Computed values

DFT-r2SCAN gives Fe_{Pt} (next to 8 Co, 2 Nb and 2 Ti) in Ti2NbCo6Pt3 intermetallic in Pm (1 out of 6) (remark: doubtful: the cells may be in different spin or electronic states, so their differences needn't come from the stated change) a substitution energy E_sub of -0.11 eV.
DFT-r2SCAN predicts that In_{Zn} (site 1 of 3) in Cd5Zn3Se6Te2 in R3m (1 out of 9) has a substitution energy E_sub of 0.67 eV.
PET-OMat-S (machine-learned potential) predicts that Si substituting for Sb in V6GeSb in Pm-3 (1 in 4) has a substitution energy E_sub of -1.20 eV.
DFT-PBEsol predicts that Sb_{Nb} in Ta4NbCN4 in P3m1 (1 out of 4) has a substitution energy E_sub of 5.11 eV.
DFT-PBEsol gives Fe substituting for Ir in Zr3IrRhAuZn3 in P3 (1 in 6) a substitution energy E_sub of 1.42 eV.
SevenNet-0 (machine-learned potential) gives Ag_{Ni} in Ni2AuSn4 intermetallic in R-3m (1 out of 8) a substitution energy E_sub of 0.82 eV.
DFT-HSE06 gives Ta_{Ti} (next to 1 C) in titanium gallium carbide Ti3GaC in C2/m (1 out of 18) a substitution energy E_sub of 0.17 eV.
DFT-r2SCAN gives Ru_{Ir} (site 2 of 3) in CrIr5 intermetallic in P4/mmm (1 out of 45) a substitution energy E_sub of -0.10 eV.